According to PBEsol, a substitutional Zn impurity at the Fe site (next to 4 Fe and 8 Mn) in Fe3Mn5 in Cmmm (1 in every 12 substituted) (remark: doubtful) has a ΔE_sub of 0.31 eV.
According to HSE06+BSE, the (100) surface of NaBeP in P4/nmm (5.6 Å film) has a ground-state direct-exciton binding energy of 0.867 eV.
At the AM05 level, Ni2Au3CuSn6 in P-31m shows an average DOS within approximately ±0.4 eV of the Fermi level of 0.406 states/eV per atom.
According to PBEsol, a (10-10) slab of RhGe4 in P3_121 (film 8.9 angstroms in thickness) has an E_surf of 1.18 J/m2.
At the HSE06+BSE level, ZrO2 in P4/nbm shows a n_BSE(589 nm) of 2.373. When ZrO2 (phase not stated) is measured, the refractive index is 2.2 (average index).
At the PET-OMat-S (machine-learned potential) level, the (110) surface of ScPd in Cmcm (9.4 Å film) shows an E_surf of 1.27 J/m2.
At the HSE06 level, 15R-SiC shows a calculated largest E_g near the Fermi energy of 2.853 eV and a calculated E_LUMO − E_HOMO of 2.853 eV. Measurements on it find a band gap of 3.0 eV (15R, indirect).
At the r2SCAN level, a (100) slab of Bi2Zn2Ba in I4/mmm (film 10.0 angstroms in thickness) shows an E_surf of 0.37 J/m2.
According to MS-B86bl, Au2Pt2La in Immm has an average DOS within approximately ±0.4 eV of the Fermi level of 0.395 states/eV per atom.
At the r2SCAN+D3(BJ) level, a substitutional Cl impurity at the S site (site 3 of 4) in PtSTe in Pm (1 in every 16 substituted) shows an average DOS within approximately ±0.4 eV of the Fermi level of 0.306 states/eV per atom.
According to r2SCAN, a neutral vacant As site (site 4 of 4) in Ga6PAs4Sb in Cm (36-atom cell, μ_i = μ_i(pure element)) has an E_form of 3.27 eV.
At the optB88-vdW level, ordered LaTe0.25Se0.5S1.25 in P1 (remark: doubtful: it includes the strain energy of another functional's geometry) shows a La4Se3S5–La4Te3S5 mixing energy (P1 endmembers as reference) of 36.23 meV per atom.
According to HSE06, a (010) slab of BaCF in C2/m (film 4.3 angstroms in thickness) has a calculated band gap E_g of 4.22 eV.
According to MGGAC, GaAlNi5Mn in Fmm2 has an average DOS within approximately ±0.4 eV of the Fermi level of 0.577 states/eV per atom, a spin polarization near the Fermi level of -34.15 % and a largest on-site spin moment of 3.795 μ_B.
At the PBEsol level, a neutral vacant Br site in K3OBr in P4/mbm (supercell size: 30 atoms) (remark: doubtful: the moment doesn't fit the electron count, so bands are partly filled on this k-mesh) shows a total spin magnetic moment of the cell of 0.889 μ_B and a largest on-site spin moment of 0.010 μ_B.
At the r2SCAN+SOC level, a substitutional Hf impurity at the Ti site in Bi4Ti in C2/c (1 in every 6 substituted) shows an average DOS within approximately ±0.4 eV of the Fermi level of 0.673 states/eV per atom.